Computed values

With r2SCAN meta-GGA, we obtain for the La-Pd-Au-In compound La12PdAuIn4 in #189 (remark: doubtful: the cell and its end members may not have kept one structure) a formation energy referenced to the P-62m phases of La6PdIn2 and La6AuIn2 of -5.295 meV per atom.